With DFT (r2SCAN), we obtain for TaNbMo2 (space group #123) a ΔH_f of -0.17 eV atom⁻¹.

With r2SCAN+rVV10, we obtain for SrC18 (space group P-62m) an elastic tensor component C11 of 930 GPa, an elastic tensor component C12 of 141 GPa, an elastic tensor component C13 of 3.8 GPa, an elastic tensor component C33 of 57.7 GPa and an elastic tensor component C44 of 2.4 GPa.

With DFT (r2SCAN), we obtain for TiSn2 (space group #70) a real part of the relative permittivity at 633 nm of 0.61 and an absorptive part ε_2 of the complex permittivity for 633 nm light of 20.

With r2SCAN+U+rVV10, we obtain for Cu3CdCl8 (space group #12) a distance to the convex hull of 31 meV/atom and a D_calc of 3.70 g/cm3.

With r2SCAN+rVV10, we obtain for BaPdPtBi2 (space group P21/m) a Ba 5d projected DOS at the Fermi level (states/eV per Ba atom) of 0.43, a Pd 4d projected DOS at the Fermi level (states/eV per Pd atom) of 0.37, a Pt 5d projected DOS at the Fermi level (states/eV per Pt atom) of 0.31, a Bi 6s projected DOS at the Fermi level (states/eV per Bi atom) of 0.048 and a Bi 6p projected DOS at the Fermi level (states/eV per Bi atom) of 0.57.

Calculations on Tl2UPu2S6 (space group #12) with r2SCAN+rVV10 yield a 6d-projected electron count per Pu site in the occupied bands of 2.0, a 5f-projected electron count per Pu site in the occupied bands of 5.3, a plutonium 5f band centre (filled states only, valence band top at zero) of -0.99 eV, a 3p-projected electron count per S site in the occupied bands of 4.5 and a sulfur 3p band centre (filled states only, valence band top at zero) of -3.24 eV.

Calculations on Fe7Co4Ga (space group P-1) with DFT (r2SCAN) yield a density of electronic states at ε_F of 0.42 per eV per atom.

Calculations on Zr3Ir2PdAl3 (space group P-62m) with DFT (r2SCAN) yield a bare conduction-electron plasma energy E_p of 3.68 eV, a lowest of the three principal unscreened plasma energies of 1.80 eV, a lowest plasmon frequency of 16.89 eV, a solar absorptance α_s (opaque) of 43 %, a T_vis of a 10 nm film of 17 % and an energy width ΔE of the hyperbolic window of 0.00 eV.

Calculations on Sr3Cr2TiO9 (space group #5) with r2SCAN+U yield a B/G of 1.55, a longitudinal sound velocity v_L of 7.99 km s⁻¹, a shear sound velocity of 4.70 km s⁻¹, an average elastic wave velocity v_m of 5.21 km s⁻¹, a Debye temperature of 689 K and a κ_L,min of 1.9 W/(m·K).

Calculations on Cr3Ti3Nb2O16 (space group #1) with r2SCAN+U yield a fully spin-polarised energy range at the top of the valence band of 1.22 eV and a conduction band edge splitting ΔE_c between spin channels of 1.58 eV.

Calculations on tricalcium phosphate (space group #38) with r2SCAN shifted to the HSE06 gap yield a direct-transition absorption onset at α = 1 × 10⁴ cm⁻¹ of 6.98 eV, a theoretical absorption onset energy minus bandgap of 0.58 eV, a direct-transition absorption onset at α = 10 × 10⁴ cm⁻¹ of 7.75 eV, an absorption coefficient at 589 nm from direct transitions of 0.00 per μm and a photovoltaic efficiency limit of a 0.5 μm film from direct optical transitions of 0.0 %.

With DFT (r2SCAN), we obtain for La2Zn3Sn6 (space group #63) a 5d-projected electron count per La site in the occupied bands of 2.4, a lanthanum 5d band centre (filled states only, Fermi level at zero) of -2.67 eV, a 4f-projected electron count per La site in the occupied bands of 0.2, a lanthanum 4f band centre (filled states only, Fermi level at zero) of -1.37 eV, a 3d-projected electron count per Zn site in the occupied bands of 10 and a zinc 3d band centre (filled states only, Fermi level at zero) of -7.89 eV.

With DFT (r2SCAN), we obtain for CsKTcF6 (space group #163) a μ_0M_s of 0.17 T.

With r2SCAN+rVV10, we obtain for Y2BiTe (space group #166) (remark: metallic, and in good metals electrons carry most of the heat) a B/G of 1.75, a longitudinal sound velocity v_L of 3.97 km s⁻¹, a shear sound velocity of 2.26 km s⁻¹, an average elastic wave velocity v_m of 2.51 km s⁻¹, a Debye temperature of 241 K and a κ_L,min of 0.49 W/(m·K).

With r2SCAN+rVV10, we obtain for Tl(NH3)2Cl (space group #15) an electron effective mass of 1.70 m_0.

Calculations on La4SiTe3 (space group #13) with r2SCAN+rVV10 yield a mean La Bader volume of 24.6 Å^3, a mean Si Bader volume of 37.6 Å^3 and a mean Te Bader volume of 43.0 Å^3.